DFT results

band alignment (HSE06, as a correction to r2SCAN+rVV10) predicts that orthorhombic BaCuScTe$_3$(130) (space group #63) (against: TiO2) (remark: about 0.9 eV more on a face of like energy) has a VBO relative to rutile TiO$_2$ (HSE06, positive for a VBM below that of the rutile) of -4.21 eV and a HSE06 minimum band offset relative to rutile TiO$_2$ of -4.21 eV.